First-principles data

[r2SCAN+rVV10] a free-standing (011) film of 10 cation layers cut from polar orthorhombic (Pca21) HfO2, polar axis c, bare (remark: not checked against measurements; it may have no barrier to the lower form; only metastable): average Bader charge per cation in cation layer 1 from the P+ surface = 2.58 e, average Bader charge per cation in cation layer 2 from the P+ surface = 2.65 e, average Bader charge per cation in cation layer 3 from the P+ surface = 2.65 e, average Bader charge per cation in cation layer 4 from the P+ surface = 2.66 e, average Bader charge per cation in cation layer 5 from the P+ surface = 2.66 e, average Bader charge per cation in cation layer 6 from the P+ surface = 2.66 e
[r2SCAN+rVV10] free-standing (001) slab of tetragonal (P42/nmc) Hf0.5Zr0.5O2 with 12 cation layers, indexed on a 3.6 × 3.6 × 5.2 Å cell, Hf and Zr in alternate planes, bare (remark: not checked against measurements): mean Bader charge of the cations in cation layer 1, counted inward from the surface and averaged over the two faces = 2.59 e, mean Bader charge of the cations in cation layer 2, counted inward from the surface and averaged over the two faces = 2.66 e, mean Bader charge of the cations in cation layer 3, counted inward from the surface and averaged over the two faces = 2.67 e, mean Bader charge of the cations in cation layer 4, counted inward from the surface and averaged over the two faces = 2.68 e, mean Bader charge of the cations in cation layer 5, counted inward from the surface and averaged over the two faces = 2.68 e, mean Bader charge of the cations in cation layer 6, counted inward from the surface and averaged over the two faces = 2.68 e
[r2SCAN+rVV10] free-standing (112) slab of tetragonal (P42/nmc) ZrO2 with 3 cation layers, indexed on a 3.6 × 3.6 × 5.2 Å cell, bare, held to its symmetry (remark: not checked against measurements; keeps its phase only while its symmetry is held): mean Bader charge of the cations in cation layer 1, counted inward from the surface and averaged over the two faces = 2.59 e, mean Bader charge of the cations in cation layer 2, counted inward from the surface and averaged over the two faces = 2.62 e